Calculated properties

Q: What does HISS+SOC give for Nb₂S₈TaW (Pmm2)?
A: The electronic density of states near the Fermi level (within about 0.4 eV) is 0.341 states/eV per atom.

Task: estimate the PBEsol result for a (100) film of PdPb2 (about 14 Å thick).
Answer: vacuum work function 3.85 eV

Q: What does r2SCAN give for a neutral As monovacancy (VAs) (site 3 of 5) in As₅GaIn₇Sb₃ (R3m) (48-atom supercell, elemental reference states)?
A: The defect formation enthalpy ΔHf is 2.85 eV.

Task: estimate the HSE06 result for Cl₂FHSr₂ (P4̄m2).
Answer: a 4.131 Å and cell parameter along the c axis 6.977 Å

Task: estimate the LDA result for a substitutional Bi impurity at the Mg site (BiMg) (site 1 of 3) in CdMg₃S₆Zn₂ (Cm) (substituted fraction x = 1/9) (remark: doubtful: it includes the strain energy of another functional's geometry).
Answer: ΔE_sub 4.17 eV

Task: estimate the WC result for a substitutional Sn impurity at the P site (SnP) in CrLaO₈P₂ (P3̄) (substituted fraction x = 1/6).
Answer: net spin magnetisation per cell 8 Bohr magnetons and largest local magnetic moment (spin contribution) 2.470 Bohr magnetons

Q: What does Stillinger-Weber (force field) give for Cd₄S₂SeTe (I4̄)?
A: The Hill-averaged shear modulus GH is 31.74 GPa, the isotropic Young's modulus in the Voigt–Reuss–Hill (VRH) scheme is 79.63 GPa, the highest Gamma-point phonon wavenumber of the calculated cell is 360.6 cm-1, the mixing energy relative to Cd₂SSe and Cd₂STe in the I4̄2d structure is 6.417 meV/atom, the polycrystalline Poisson's ratio ν (Hill average) is 0.254 and the polycrystalline longitudinal sound velocity is 4.221 km s⁻¹.

Task: estimate the rVV10 result for CdPb₃S₄ (Imm2).
Answer: calculated largest energy gap near the Fermi level 0.904 eV and calculated E_gap (HOMO-LUMO) 0.904 eV

Task: estimate the OFR2 result for θ-TaN (P-6m2).
Answer: electronic density of states near the Fermi level (within about 0.4 eV) 0.047 states/eV per atom

Task: estimate the r2SCAN result for a substitutional P impurity at the N site (PN) (site 1 of 4) in N₆NbTiW₄ (Pmm2) (substituted fraction x = 1/12).
Answer: a 2.918 Å, cell length b 8.640 Å, cell parameter along the c axis 5.046 Å, average distance from the dopant site to its 6 nearest neighbors 2.321 Å and per-atom volume change ΔV/V0 3.953 %

Task: estimate the r2SCAN result for Sr2Au4Zn3Ga (C222).
Answer: electronic density of states near the Fermi level (within about 0.4 eV) 0.396 states/eV per atom

Task: estimate the r2SCAN+D3(BJ)-ATM result for a substitutional Br impurity at the O site (BrO) (3-fold site) in β-B₂O₃ (Cmc2₁) (substituted fraction x = 1/18).
Answer: net spin magnetisation per cell 1 Bohr magnetons and largest local magnetic moment (spin contribution) 0.148 Bohr magnetons